DFT results

tetragonal AgO2Y2 [I4/mmm]
functional: PBEsol
E_form: -2.5 eV atom⁻¹

tetragonal Ag4Ni [I4/m]
functional: PBEsol
elastic Debye temperature θ_D: 253.8 K

trigonal Cl6Cs2InLi [P-3m1]
functional: HSE06
calculated energy band gap: 5.0 eV

cubic PPdY [F-43m]
functional: r²SCANh
mean atomic volume: 20 Å3/atom

trigonal S7SeTi2W2 [P3m1], (0001)-plane biaxial strain: +3%
functional: HSE06+D3(BJ)
electronic density of states near the Fermi level (within about 0.4 eV): 0.203 states/eV per atom
strain energy E_s: 26.35 meV/atom
direction-averaged in-plane stress σ_ip (positive for tension): 7.598 GPa

orthorhombic Hf4NiZn [Cmmm], at the lattice parameters of Hf4PdZn
functional: BLYP
electronic density of states near the Fermi level (within about 0.2 eV): 0.574 states/eV per atom

V2NiSi2 [Immm]
functional: optPBE-vdW
E_form: -0.4 eV atom⁻¹

GaAl2As3 [Immm]
functional: HSE06
E_form: -0.2 eV atom⁻¹

MgHgSe2 [P3m1]
functional: PET-MAD-S 1.6 (machine-learned potential)
remark: without LO-TO splitting
maximum zone-center phonon frequency (no LO-TO splitting): 303 cm-1

cubic GeLiZn [F-43m]
functional: HSE06
elastic constant C44: 2.54 GPa
ν_H: 0.469
longitudinal acoustic velocity (polycrystalline average): 3.201 km/s
transverse acoustic velocity v_T in polycrystalline form: 0.774 km/s
elastic Debye temperature θ_D: 103.3 K

tetragonal AgAu3Ti2 [P4mm], at the lattice parameters of Sc2Au3Ag
functional: LDA
magnetic moment per atom: 0.1 μ_B/atom

rhombohedral Mo2NSn [R3m]
functional: HSE12s
mean atomic volume: 14 Å3/atom